When interstitial P in zinc-blende GaP (F-43m) (charge +1) is calculated with r2SCAN, the net Bader charge of one phosphorus atom located 0.0 Å from the centre of the defect is -0.29 e, the avg. Bader charge (2 P sites, 2.2 Å from defect center) is -0.58 e, the net Bader charge of one gallium atom located 2.2 Å from the centre of the defect is 0.72 e, the avg. Bader charge (2 Ga sites, 2.9 Å from defect center) is 0.82 e, the net Bader charge of one gallium atom located 3.2 Å from the centre of the defect is 0.83 e and the net Bader charge of one phosphorus atom located 3.2 Å from the centre of the defect is -0.78 e.